| Formula | Space group | Case | Theory | Calculated smallest direct gap [eV] |
|---|---|---|---|---|
| LaYLu₂O₆ | Pm | under uniaxial strain of -1% in the [100] direction | r2SCAN | 4.066 |